DFT results

[DFT (r2SCAN)] Pt2Si (diplatinum silicide) in I4/mmm, pure shear stress on the (011) plane in the [11-1] direction: shortest Pt-Pt distance (among the unstrained crystal's neighbours, at the highest stress) = 2.8 Å, longest Pt-Pt distance (among the unstrained crystal's neighbours, at the highest stress) = 2.93 Å, shortest Pt-Si distance (among the unstrained crystal's neighbours, at the highest stress) = 2.44 Å, longest Pt-Si distance (among the unstrained crystal's neighbours, at the highest stress) = 2.50 Å